Calculated properties

C$_2$H$_5$* → CH$_3$* + CH$_2$* on Ru/Si-terminated RuSi(110) with the CsCl structure by rev-vdW-DF2 -> breaking C–C bond length in the transition state 2.00 angstrom, rigid-slab imaginary frequency at the first-order saddle point, given as a positive number 536 cm^-1, net Bader charge of the adsorbate at the transition state -0.69 e, zero-point energy correction to the forward activation energy -0.11 eV
scission of surface-bound CH$_3$C(CH)(O)C(CH)CH$_2$ into surface-bound CH$_3$C(O)C(CH)CH$_2$ and CH on Ru(10$\bar{1}$1) by rev-vdW-DF2 -> breaking C–C bond length in the transition state 1.91 angstrom, rigid-slab imaginary frequency at the first-order saddle point, given as a positive number 494 cm^-1, net Bader charge of the adsorbate at the transition state -1.41 e, zero-point energy correction to the forward activation energy -0.08 eV
the reaction CHC(C)O* → CCO* + CH* on Ir(211) by rev-vdW-DF2 -> breaking C–C bond length in the transition state 2.20 angstrom, rigid-slab imaginary frequency at the first-order saddle point, given as a positive number 342 cm^-1, net Bader charge of the adsorbate at the transition state -0.60 e, zero-point energy correction to the forward activation energy -0.08 eV
scission of surface-bound CCHCHCHCHCO into surface-bound CHCHCHCHC and CO on Rh(111) by rev-vdW-DF2 -> breaking C–C bond length in the transition state 1.78 angstrom, rigid-slab imaginary frequency at the first-order saddle point, given as a positive number 450 cm^-1, net Bader charge of the adsorbate at the transition state -0.56 e, zero-point energy correction to the forward activation energy -0.07 eV
elementary step CCCC_ad → 2 C2_ad on Al-terminated Al$_3$Ti(110) by rev-vdW-DF2 -> breaking C–C bond length in the transition state 2.07 angstrom, rigid-slab imaginary frequency at the first-order saddle point, given as a positive number 423 cm^-1, net Bader charge of the adsorbate at the transition state -4.56 e, zero-point energy correction to the forward activation energy -0.05 eV
*CH$_2$CH → *CH$_2$ + *CH on the Si-terminated (110) facet of Mo$_3$Si by rev-vdW-DF2 -> breaking C–C bond length in the transition state 2.06 angstrom, rigid-slab imaginary frequency at the first-order saddle point, given as a positive number 461 cm^-1, net Bader charge of the adsorbate at the transition state -1.75 e, zero-point energy correction to the forward activation energy -0.11 eV
the reaction CHCCH* → CHC* + CH* on Si-terminated CoSi2(111) by rev-vdW-DF2 -> breaking C–C bond length in the transition state 2.43 angstrom, rigid-slab imaginary frequency at the first-order saddle point, given as a positive number 210 cm^-1, net Bader charge of the adsorbate at the transition state -2.46 e, zero-point energy correction to the forward activation energy -0.08 eV
CNC(CH2)NC* dissociation into CNCNC* and CH2* on Ni(111) by rev-vdW-DF2 -> breaking C–C bond length in the transition state 2.07 angstrom, rigid-slab imaginary frequency at the first-order saddle point, given as a positive number 383 cm^-1, net Bader charge of the adsorbate at the transition state -1.33 e, zero-point energy correction to the forward activation energy -0.17 eV
breakdown of CCCC already adsorbed on Si-terminated NiSi$_2$(111) into CCC* and adsorbed C by rev-vdW-DF2 (remark: a much lower path may exist) -> breaking C–C bond length in the transition state 2.29 angstrom, rigid-slab imaginary frequency at the first-order saddle point, given as a positive number 291 cm^-1, net Bader charge of the adsorbate at the transition state -3.52 e, zero-point energy correction to the forward activation energy -0.07 eV
the reaction CCCCC* → CCC* + C2* on Si-terminated MnP-type RhSi(011) (axes b < a < c) by rev-vdW-DF2 (remark: a much lower path may exist) -> breaking C–C bond length in the transition state 2.02 angstrom, rigid-slab imaginary frequency at the first-order saddle point, given as a positive number 429 cm^-1, net Bader charge of the adsorbate at the transition state -2.62 e, zero-point energy correction to the forward activation energy -0.08 eV
breakdown of CCN already adsorbed on Al-terminated Al$_3$Ta(110) into CN* and adsorbed C by rev-vdW-DF2 (remark: the saddle has no imaginary mode on a rigid slab; the barrier may be too low, as DFT didn't follow the whole path) -> breaking C–C bond length in the transition state 2.38 angstrom, zero-point energy correction to the forward activation energy -0.06 eV
the reaction C6H6* → CHCHCHCHCHCH* on Mo(110) by rev-vdW-DF2 -> breaking C–C bond length in the transition state 1.97 angstrom, rigid-slab imaginary frequency at the first-order saddle point, given as a positive number 422 cm^-1, net Bader charge of the adsorbate at the transition state -1.40 e, zero-point energy correction to the forward activation energy -0.09 eV